Formula & Space group & Method & Incompressibility [GPa] \\
\hline
SnBe$_8$Si$_8$Sb$_{15}$ & C2 & PBEsol & 61 \\
Ir$_{19}$La$_5$P$_{12}$ & P$\bar{6}$2m & r2SCAN & 217 \\
La4Mg7Ge6 & C2/m & r2SCAN & 61 \\
AlLi$_6$ & R$\bar{3}$m & r2SCAN & 20 \\